DFT results

| compound | system | functional | result |
|---|---|---|---|
| CH2CHCH2 adsorbate on a Ni/Si-terminated NiSi(010) slab (bulk axes b < a < c) | - | rev-vdW-DF2 | minimum adsorbate–surface C–Si distance 1.92 Å; longest C-H bond length in the adsorbate 1.14 Å; max. C-C bond length (adsorbate) 1.56 Å |
| CH3CHCH2 on the Al/Rh-terminated (110) surface of RhAl at an initial Al(CH3) coverage of 5.9 nm⁻² | 1.01 nm² cell | rev-vdW-DF2 | Bader charge on the adsorbate (net) 0.00 e; ΔΦ_ads -0.01 eV; highest harmonic vibrational frequency of the adsorbate 3123 cm⁻¹ |